{"compound": "monoclinic HfO2", "system": "complex of F in an interstitial position and a Sc-on-Hf substitution", "method": "PBE0", "remark": "Sc_Hf–F_i(0) can rearrange into a lower defect; the host may rearrange around Sc_Hf–F_i(0); Sc_Hf–F_i can rearrange into a lower defect; the host may rearrange around F_i(0); F_i can rearrange into a lower defect", "association energy (Sc_Hf[0] + F_i[0] → (Sc_Hf-F_i)[0], isolated defects minus complex) [eV]": 0.91}